Calculated properties

AmOBr (P4/nmm, No. 129), neutral copper in an interstitial position, 24-atom supercell; HSE; net magnetic moment of the simulation cell (spin only): 49 μ_B; max. atomic spin moment m_s: 5.430 μ_B
stannite Cu2ZnSiTe4 (I-42m, No. 121), vanadium substituting for zinc, sublattice concentration 1/5; vdW-DF2 (remark: doubtful: the moment doesn't fit the electron count, so bands are partly filled on this k-mesh); net magnetic moment of the simulation cell (spin only): 2.79 μ_B; max. atomic spin moment m_s: 2.338 μ_B
rhombohedral double perovskite Ba2BiTaO6, chromium substituting for bismuth, sublattice concentration 1/4; r2SCAN+rVV10; net magnetic moment of the simulation cell (spin only): 3 μ_B; max. atomic spin moment m_s: 2.670 μ_B
cubic MgO2, bromine substituting for magnesium, sublattice concentration 1/8; r2SCAN+SOC; net magnetic moment of the simulation cell (spin only): 2.968 μ_B; max. atomic spin moment m_s: 1.053 μ_B; maximum absolute site-resolved orbital moment m_orb: 0.029 μ_B